| crystal | space group | system | functional | remark | result |
|---|---|---|---|---|---|
| rock-salt SrO with 1 Ba for Sr in 16 formula units | - | stress-free, space group Im-3m | DFT-PBEsol | not checked against measurements | calculated band gap 2.94 eV |
| amorphous In-Ga-Zn oxide (In:Ga:Zn = 2:1:3) | - | O atom (bonded to 4 Zn; 2.97 Å from the defect) at an O vacancy holding one H (charge +1; as H on metal; the missing O was bonded to 1 In and 2 Zn; nearest metals Zn at 1.8 Å, In at 2.0 Å, Zn at 2.6 Å, Zn at 3.4 Å and Zn at 3.4 Å) | LAK on r2SCAN geometries | such values missed their lab check; a learned potential made the glass | quadrupole coupling C_Q of ¹⁷O 1.76 MHz |
| hydroxylated m-ZrO₂(1̄11) surface bearing 2.3 terminal and 2.3 bridging OH plus 2.3 H₂O per nm² | - | reaction O-H* + ZnEt2 → O-ZnEt* + C2H6 (first ligand exchange), surface supercell of 1.33 nm² | r2SCAN+rVV10 | other bonds change too | zero-point correction to the activation barrier (from the adsorbed state) -0.12 eV; zero-point correction to the transition-state energy (relative to the separated reactants) -0.13 eV; zero-point correction to the reaction energy (from the separated reactants to the separated products) -0.02 eV |
| wurtzite gallium(III) nitride | - | pair made of iron replacing gallium and phosphorus replacing nitrogen, charge +1, spin 2, about C3v symmetry, nucleus: Ga with 4 N at 1.92 to 1.98 Å, 2.91 Å from the atom with the most spin, mean of 3 alike | DD-PBE0 on HSE06 geometries | may be spin-contaminated; the isotropic part lacks core polarization | isotropic ⁶⁹Ga hyperfine coupling a 7.06 MHz; axial ⁶⁹Ga hyperfine coupling b (A∥ = a + 2b) 0.87 MHz |
| CdTe (F-43m) with P on 6.25% of the Te sites (9.0×10²⁰ cm⁻³) | - | periodic array of neutral dopants, at the undoped r2SCAN+rVV10 lattice, no spin-orbit coupling | DFT-r2SCAN | not checked against measurements | shift of the valence band edge on doping (aligned at the host's cores) 0.078 eV; spectral weight kept by the valence band edge 96 %; share of the valence band edge on P 6.5 %; shift of the conduction band edge on doping (aligned at the host's cores) 0.029 eV; spectral weight kept by the conduction band edge 99 %; share of the conduction band edge on P 3.3 % |
| hydroxylated α-Al₂O₃(0001) slab carrying 15.3 bridging OH groups per square nanometer of surface | - | surface O atom (bonded to 2 Al, and to In of the adsorbate; level with the adsorbate-free surface's top heavy atom; one of 2 alike) beside the adsorbed product of the step O-H* + O-InMe2* → (O)2InMe* + CH4 (earlier: InMe3 binds at O-H and loses Me as CH4), adsorbed at an areal density of 0.73/nm² | r2SCAN on r2SCAN+rVV10 geometries | the product may have lower forms | Bader charge of O (ground state) -1.50 e; Bader charge of O (with the core hole, counting its charge) -0.87 e; range of the initial-state O 1s shifts over the like atoms (highest less lowest) 0.05 eV |
| Pb adatom on Pd(100) | - | - | transition-state theory on r2SCAN+rVV10 with PBEsol's prefactor | this method missed its lab check on barriers; the slab's magnetism may be an artefact | rate per path of hopping in the easiest direction (25 °C) 3.7 s⁻¹; rate per path of hopping in the easiest direction (100 °C) 820 s⁻¹; rate per path of hopping in the easiest direction (250 °C) 390000 s⁻¹; rate per path of hopping in the easiest direction (400 °C) 1.2e+07 s⁻¹ |
| HfO₂ (polar orthorhombic Pca2₁) doped with Ho on 12.5% of the cation sublattice and charge-balanced by vacancies on 3.12% of O sites | - | relaxed lattice parameters and positions (zero stress), one Hf₂₈Ho₄O₆₂ SQS, no configurational averaging | DFT-PBEsol | not checked against measurements | Hill bulk modulus 203 GPa; Hill shear modulus 87 GPa |
| bare Mo(110) | - | band of the bend of CH bonded to two C and Co (the 2nd highest in wavenumber of 6 such; one mode per cell) at the reacting site after the step CoCp(CO)2 → Co(C5H5)(CO)* + CO*, 1.1 nm² cell | rev-vdW-DF2 | such values missed their lab check in r2SCAN+rVV10; the product may have lower forms | harmonic wavenumber 1229 cm-1 |
| α-cristobalite SiO2(101) with 4.9 single silanols per nm² | - | C atom (in C12H21O5Ti; bonded to 3 H and C; C-C 1.49 Å) of the adsorbed product of the step O-Ti(C5Me5)(OMe)2* + O3 → O-Ti(OMe)2(C5Me5O3)* (earlier: Ti(C5Me5)(OMe)3 binds at O-H and loses OMe as MeOH), coverage 0.61 per nm² | PBEsol ΔSCF on r2SCAN+rVV10 geometries | its lab check passed, but had no case like this; the product may have lower forms | core-level C 1s binding energy (from the vacuum level of the adsorbate-free surface, calibrated to one measured line) 291.00 eV |
| [VO(NH₃)(H₂O)₄]²⁺(aq) ⇌ [VO(NH₃)(OH)(H₂O)₃]⁺(aq) + H⁺(aq) | - | - | LC-ωPBE-D3(BJ)/SMD//B3LYP-D4 with no outer waters and a literature proton hydration energy | the same calculation in ωB97M-V/SMD missed its lab check; the method's mean absolute error on like measurements is 4.1 log units | pKa at 25 °C 2.0 |
| vanadium disilicide (VSi₂) | P6₂22, #180 | randomly placed Si vacancies, 18% Si-site defects, equivalent to 12.2 in every 100 lattice sites, spins initialized ferromagnetically, lattice vibrations neglected, direction-averaged | PBEsol + Kubo-Greenwood | the host has few or slow carriers, so it may be off severalfold; the lattice partly rebuilt itself on relaxing; a cell changed shape, which a film might not allow | residual resistivity of one spin channel alone (spin parallel to the starting moments) 410 μΩ cm; residual resistivity of one spin channel alone (spin antiparallel to the starting moments) 410 μΩ cm |
| gallium zinc oxide (amorphous, 1 Ga per 1 Zn) | - | Ga atom (bonded to 4 O; 3.13 Å from the defect) at an O vacancy holding one H (charge -1; as H on metal; the missing O was bonded to 1 Ga and 3 Zn; nearest metals Ga at 1.8 Å, Zn at 2.6 Å, Zn at 2.6 Å, Zn at 2.7 Å and Ga at 2.8 Å) | DFT-r2SCAN | such values missed their lab check; a learned potential made the glass; metals trap two of the electrons; includes a lasting rearrangement of the glass | quadrupole coupling C_Q of ⁷¹Ga 14.1 MHz; field-gradient asymmetry η 0.76 |
| molybdenum phosphide (MoP) | P6̄m2, #187 | cadmium diffusing by the vacancy mechanism, on the P sublattice, in a pair with one P vacancy | optB86b-vdW on r2SCAN geometries | not checked against measurements | solute-vacancy binding energy (positive if they attract) 0.06 eV |
| gallium antimonide (GaSb) | F4̄3m, #216 | (111)[112̄] shear test under a steady hydrostatic tensile preload of 2 GPa, otherwise free to deform, stress and strain zeroed after preloading | DFT-r2SCAN | - | true shear stress (at 21% shear strain) 3.87 GPa; true shear stress (at 24.5% shear strain) 4.09 GPa; true shear stress (at 28% shear strain) 4.21 GPa; true shear stress (at 31.5% shear strain) 4.25 GPa; true shear stress (at 35% shear strain) 4.26 GPa; true shear stress (at 38.5% shear strain) 4.25 GPa |
| wurtzite AlN | P63mc | Hf on Al's site next to Li on Al's site, charge 0, spin 1/2, about C1 symmetry, nucleus: Al with 4 N at 1.87 to 1.89 Å, 1.89 Å from the atom with the most spin, the higher in isotropic coupling's size of 2 such | DFT-HSE06 | - | quadrupole coupling eQVzz/h of ²⁷Al 3.94 MHz; field-gradient asymmetry η 0.75; net spin on the atom (in its Voronoi cell) -0.002 electrons; net s spin on the atom (in its PAW sphere) -0.003 electrons; net p spin on the atom (in its PAW sphere) -0.005 electrons; net d spin on the atom (in its PAW sphere) 0.004 electrons |
| homogeneous gas-phase step Cu(Me-amd) + Cl ⟶ Cu(CH₃NC(CH₃)NCH₂) + HCl, with Me-amd = N,N'-dimethylacetamidinate | - | Me-amd: N,N'-dimethylacetamidinate | r2SCAN-D4//ωB97X-D3(BJ) | the same calculation in ωB97M-V missed its lab check on transition metals' reaction enthalpies | reaction enthalpy at 298 K -138.8 kJ/mol |
| the reaction Ni(CH2CHCH2)2* → Ni(CH2CHCH2)(CH2CCH2)* + H* on Si-terminated NiSi2(111) precovered with 2.6 N(CH3)2 per nm² | - | 1.15 nm² cell | rev-vdW-DF2 | the barrier may be too low, as DFT didn't follow the whole path | C-H distance in the transition state (breaking bond) 1.70 Å; magnitude of the transition state's imaginary frequency (rigid slab) 825 cm-1; net Bader charge on the adsorbate in the transition state -1.42 e; zero-point correction to the forward barrier -0.18 eV |
| Ru(0001), with a quarter layer of O in hcp hollows (2×2) | - | reaction AlMe3 → AlMe2* + Me* (dissociative adsorption), 1.01 nm² cell | r2SCAN+rVV10 | this method missed its lab check on barriers; a barrierless path may exist; a higher saddle may lie on the way; the saddle covers only a later part of the step; the saddle covers only part of the step | reverse barrier 0.52 eV |
| Tl-substituted 4H-SiC (P63mc, 6.25% of Si atoms replaced, dopant density 3.0×10²¹ cm⁻³) | - | periodically repeated neutral dopants, h site coordinated by 4 C, r2SCAN lattice constants of the pristine host, site symmetry 3m, no SOC | HSE06 on r2SCAN geometries | not checked against measurements; another form is close in energy, and other methods may prefer it | magnetic moment per dopant 0.78 μB; magnetic moment on Tl 0.09 μB; magnetic moment on Tl's neighbors 0.40 μB |
| an N vacancy with added H near the interface of Si3N4 on Si(001) | - | 0.3 Å into the amorphous Si3N4 from interface 1 | DFT-HSE06 | one site in one model; the defect moves or rebonds away from this site; includes a wider rearrangement of the stack; not checked against measurements | binding energy (positive if bound) relative to a free H atom (charge +1 before and after) 1.32 eV |
| HfO₂(1̄11) (monoclinic, clean surface) | - | band of the Hf-O stretch of O bonded to Hf and Mo (mixed with the Mo-Cl stretch of Cl bonded to Mo; one mode per cell) at the reacting site after the step MoCl5 → MoCl4* + Cl*, simulation cell of 1.3 nm² | DFT-PBEsol | the product may have lower forms | mean length of the stretching bonds 2.204 Å |
| BP | F-43m | Mn on B's site at the P core of the 30° Shockley partial, Burgers vector 1/6⟨112⟩, line along ⟨110⟩, glide plane (111), core structure: glide set, with its core atoms paired along the line, one defect per 12.8 Å of line | DFT-r2SCAN | - | distance from Mn to its nearest atom (in the bulk, charge -1) 2.21 Å; Löwdin charge of Mn (in the bulk, charge -1) 0.88 e; Hirshfeld moment of Mn (in the bulk, charge -1) 3.72 μB |
| W | Pm-3n | dissolved Si | DFT-r2SCAN | this method missed its lab check on differences between solutes | equilibrium activation energy of diffusion by vacancies, from its most stable site 6.28 eV |